## silanol-terminated SiO2 (α-cristobalite, (101) face) with 4.9 single ≡Si–OH sites per nm², O atom (in C4H10AlO3; bonded to H and O; donating an H bond to O) of the adsorbed product of the step O-AlEt2* + O3 → O-AlEt(CH2CH2-OOOH)* (earlier: AlEt3 monomer binds at O-H and loses Et as C2H6), coverage 0.61 per nm²
PBEsol ΔSCF on r²SCAN+rVV10 geometries results
remark: its lab check passed, but had no case like this; the product may have lower forms; less sure, as electrons probably drifted into a level that the hole pulls down
O 1s binding energy (referenced to the vacuum level of the adsorbate-free surface, calibrated to one measured line): 538.87 eV
oxygen 1s core-electron binding energy shift (ΔCEBE) from the same level in the substrate: 0.93 eV

## hydroxylated monoclinic HfO2(001), with 7.6 bridging OH per nm², surface O atom (bonded to 2 Hf, and to Mg of the adsorbate; 0.7 Å below the adsorbate-free surface's top heavy atom; one of 2 alike) beside the adsorbed product of the step O-H* + MgCp2 → O-Mg(C5H5)* + CpH, coverage 0.95 per nm²
PBEsol ΔSCF on r²SCAN+rVV10 geometries results
remark: its lab check passed, but had no case like this; the product may have lower forms
O 1s binding energy (referenced to the vacuum level of the adsorbate-free surface, calibrated to one measured line): 534.91 eV
oxygen 1s core-electron binding energy shift (ΔCEBE) from the same level in the substrate: -0.49 eV